Simulation summary

Within PBEsol, AlGaAs2 in P3m1 is found to have a harmonic average of the effective mass of holes over crystal directions of 0.158 mₑ.

Al3PN2 in Cmc2_1 (-1.5% [001] uniaxial strain) was studied in PBE, where its calculated E_g equals 2.38 eV.